First-principles data

At the HSE06 hybrid DFT level, B on Si's site next to P on Si's site in beta-Si3N4 (P63/m) (charge -1, spin 1/2, about C1 symmetry, nucleus: N with 1 B at 1.60 Å, 1 P at 1.67 Å and 1 Si at 1.76 Å, 1.67 Å from the atom with the most spin) (remark: this charge is never the stable one) shows a nitrogen-14 hyperfine interaction tensor eigenvalue closest to zero of 56.5 MHz, a ¹⁴N principal hyperfine coupling constant (middle by magnitude) of 57.1 MHz, a largest-magnitude principal component of the nitrogen-14 hyperfine interaction of 70.0 MHz and a part of the ¹⁴N hyperfine constant a_iso due to core-electron spin polarization of -2.80 MHz. According to HSE06 hybrid DFT, N-site P adjacent to the H interstitial in wurtzite gallium(III) nitride (charge 0, spin 1/2, about Cs symmetry, nucleus: N with 4 Ga at 1.94 to 1.96 Å, 4.93 Å from the atom with the most spin) (remark: this charge is never the stable one) has a nitrogen-14 hyperfine interaction tensor eigenvalue closest to zero of 12.2 MHz, a ¹⁴N principal hyperfine coupling constant (middle by magnitude) of 12.3 MHz, a largest-magnitude principal component of the nitrogen-14 hyperfine interaction of 17.9 MHz and a part of the ¹⁴N hyperfine constant a_iso due to core-electron spin polarization of -1.64 MHz. At the HSE06 hybrid DFT level, a Si vacancy adjacent to the H interstitial in sinoite (disilicon dinitride oxide) (charge -2, spin 1/2, about C1 symmetry, nucleus: N with 2 Si at 1.69 to 1.70 Å, with the most spin) shows a nitrogen-14 hyperfine interaction tensor eigenvalue closest to zero of 2.67 MHz, a ¹⁴N principal hyperfine coupling constant (middle by magnitude) of 3.69 MHz, a largest-magnitude principal component of the nitrogen-14 hyperfine interaction of 114 MHz and a part of the ¹⁴N hyperfine constant a_iso due to core-electron spin polarization of -36.3 MHz. According to HSE06 hybrid DFT, a N-on-Al antisite in wurtzite aluminum nitride (No. 186) (charge +3, spin 1/2, about Cs symmetry, nucleus: N with 3 Al at 1.88 to 1.91 Å, with the most spin) has a nitrogen-14 hyperfine interaction tensor eigenvalue closest to zero of -13.8 MHz, a ¹⁴N principal hyperfine coupling constant (middle by magnitude) of -13.9 MHz, a largest-magnitude principal component of the nitrogen-14 hyperfine interaction of 99.6 MHz and a part of the ¹⁴N hyperfine constant a_iso due to core-electron spin polarization of -37.4 MHz.